Computed values

Ag3Pd4O12 in Immm by PBEsol => magnetic moment per atom 0.00 μB/atom
cubic VMnCo2 in #225 by r²SCAN => magnetic moment per atom 1.48 μB/atom
monoclinic ordered PtI0.5Br1.5 in #9 by HSE06+D3 => magnetic moment per atom 0.00 μB/atom
rhombohedral Mn7F18 in #148 by r²SCAN+U+rVV10 (remark: the magnetic order is undecided) => magnetic moment per atom 0.84 μB/atom
tetragonal CaPt4Be4 in #86 by r²SCAN => magnetic moment per atom 0.00 μB/atom
orthorhombic vanadium(IV) oxyfluoride in #46 by r²SCAN+U+rVV10 => magnetic moment per atom 0.00 μB/atom
RhPt3Zn4 in Im-3m by PBE => magnetic moment per atom 0.00 μB/atom
cubic Ba2CoReO6 in #225 by r²SCAN => magnetic moment per atom 0.00 μB/atom